Simulation summary

aqueous cleavage of the Ge-N bond of Ge(OH)3-NHGeH3 (a cluster model of germanium oxynitride) by OH⁻, extra explicit waters: 3, etchant: 1 M, mechanism: associative by ωB97M-V/SMD//B3LYP-D4 (remark: this method missed its lab check) -> ΔG‡ at 25 °C (maximum rise in G from the reactants or any prior minimum) 31.9 kJ/mol, per-bond log10 TST rate (rate in s⁻¹) for 1 M etchant at T = 25 °C 7.2, common logarithm of the per-bond second-order rate constant k2 in L mol⁻¹ s⁻¹ (Eyring theory, 25 °C, infinite dilution) 7.2
the aqueous cleavage of the Si-O bond of SiF3-OSO2OH (a cluster model of SiO2 in sulfuric acid) by F⁻, 3 further explicit waters, etchant at 1 mol/L, associative path by PBE0-D3(BJ)/SMD//B3LYP-D4 (remark: this method missed its lab check) -> ΔG‡ at 25 °C (maximum rise in G from the reactants or any prior minimum) 23.1 kJ/mol, per-bond log10 TST rate (rate in s⁻¹) for 1 M etchant at T = 25 °C 8.8
attack of H₃PO₄(aq) that breaks the Si–N bond of Si(NH₂)₂F-NHSiH₃ (a cluster representing silicon nitride), extra explicit waters: 4, etchant: 1 M, mechanism: associative by LC-ωPBE-D3(BJ)/SMD//B3LYP-D4 (remark: this method missed its lab check; probably overstates the barrier, as another protonated group would leave first; ωB97M-V's Si-N barriers are far below those from measured etch rates) -> ΔG‡ at 25 °C (maximum rise in G from the reactants or any prior minimum) 43.9 kJ/mol, per-bond log10 TST rate (rate in s⁻¹) for 1 M etchant at T = 25 °C 5.1
aqueous cleavage of the Si-C bond of Si(OH)3-CH=CH2 (a cluster model of a low-k film, as made or after a plasma) by HF, extra explicit waters: 3, etchant: 1 M, mechanism: associative by PBE0-D3(BJ)/SMD//B3LYP-D4 (remark: this method missed its lab check) -> ΔG‡ at 25 °C (maximum rise in G from the reactants or any prior minimum) 130.1 kJ/mol, per-bond log10 TST rate (rate in s⁻¹) for 1 M etchant at T = 25 °C -10.0
the aqueous cleavage of the Si-Si bond of Si(SiH3)(CH3)(OH)-SiH3 (a cluster model of silicon with carbon) by F⁻, 3 further explicit waters, etchant at 1 mol/L, associative path by r2SCAN-D4/SMD//B3LYP-D4 (remark: this method missed its lab check) -> ΔG‡ at 25 °C (maximum rise in G from the reactants or any prior minimum) 64.9 kJ/mol, per-bond log10 TST rate (rate in s⁻¹) for 1 M etchant at T = 25 °C 1.4
Ti–O bond rupture upon OH⁻ attack on the Ti-silicate model compound Ti(OH)₃-OSi(OH)₃ in aqueous media, microsolvated by 3 additional H2O, c(etchant) = 1 mol/L, bond hydrolysis by ωB97M-V/SMD//B3LYP-D4 (remark: this method missed its lab check; the vibrations don't confirm a saddle; the metal has fewer neighbors than in many solids, so may react far more easily than its film; the metal may hold too few waters; ωB97M-V's barriers on metals are below measured ones; forms with a further bridge, which can be much lower, were left out) -> ΔG‡ at 25 °C (maximum rise in G from the reactants or any prior minimum) 41.0 kJ/mol, per-bond log10 TST rate (rate in s⁻¹) for 1 M etchant at T = 25 °C 5.6
Si-Ge bond breaking by OH⁻(aq) in SiGe modeled as a SiH₃-GeH₃ cluster, extra explicit waters: 3, etchant: 1 M, mechanism: associative by r2SCAN-D4/SMD//B3LYP-D4 (remark: this method missed its lab check; ωB97M-V's barriers for Ge and SiGe are far above those from measured etch rates) -> ΔG‡ at 25 °C (maximum rise in G from the reactants or any prior minimum) 51.6 kJ/mol, per-bond log10 TST rate (rate in s⁻¹) for 1 M etchant at T = 25 °C 3.8
Ge–Ge bond cleavage in the SiGe cluster model GeH(SiH₃)₂-GeH₃ by OH⁻ in aqueous solution, explicit solvation by 3 extra waters, 1 molar etchant, direct channel, not via an adduct by ωB97M-V/SMD//B3LYP-D4 (remark: this method missed its lab check; ωB97M-V's barriers for Ge and SiGe are far above those from measured etch rates) -> ΔG‡ at 25 °C (maximum rise in G from the reactants or any prior minimum) 117.6 kJ/mol, per-bond log10 TST rate (rate in s⁻¹) for 1 M etchant at T = 25 °C -7.8, common logarithm of the per-bond second-order rate constant k2 in L mol⁻¹ s⁻¹ (Eyring theory, 25 °C, infinite dilution) -7.8